DFT results

Q: What does r2SCAN meta-GGA give for amorphous zirconia with a largely disordered Lu3W overlayer, with 4.5 O/nm² at the interface (remark: a learned potential made the glass)?
A: The work function of the parted electrode is 3.286 eV.

Q: What does r2SCAN meta-GGA give for amorphous zirconia with a crystalline Ta3Pd overlayer (remark: a learned potential made the glass)?
A: The work function of the parted electrode is 4.406 eV and the unrelaxed work of separation is 3.570 J/m².

Q: What does r2SCAN meta-GGA give for amorphous hafnium oxide with a crystalline TcW overlayer, with 4.5 O/nm² at the interface (remark: a learned potential made the glass)?
A: The work function of the parted electrode is 5.357 eV and the unrelaxed work of separation is 2.467 J/m².

Task: estimate the r2SCAN meta-GGA result for InSi3 on amorphous Al2O3 (remark: a learned potential made the glass).
Answer: work function of the parted electrode 4.203 eV and unrelaxed work of separation 1.209 J/m²

Q: What does r2SCAN meta-GGA give for crystalline Nb3ZrN4 on amorphous ZrO2 with 2 O/nm² between them (remark: a learned potential made the glass)?
A: The work function of the parted electrode is 4.829 eV and the unrelaxed work of separation is 3.947 J/m².

Task: estimate the r2SCAN meta-GGA result for amorphous hafnium oxide with a largely disordered IrLu overlayer, with 7 O/nm² at the interface (remark: a learned potential made the glass).
Answer: work function of the parted electrode 3.942 eV

Task: estimate the r2SCAN meta-GGA result for crystalline MoNbC2 on amorphous HfO2 (remark: a learned potential made the glass).
Answer: work function of the parted electrode 3.888 eV and unrelaxed work of separation 1.422 J/m²

Q: What does r2SCAN meta-GGA give for amorphous zirconia with a crystalline Ag3Cu overlayer, with 4.5 O/nm² at the interface (remark: a learned potential made the glass)?
A: The work function of the parted electrode is 5.676 eV and the unrelaxed work of separation is 2.977 J/m².